{"compound": "Ni2Pt2GeSi3", "space_group": "#6", "method": "SevenNet-0 (machine-learned potential)", "bulk modulus [GPa]": 145}
{"compound": "Mg6SbAs3", "space_group": "#8", "method": "DFT (PBE)", "bulk modulus [GPa]": 40}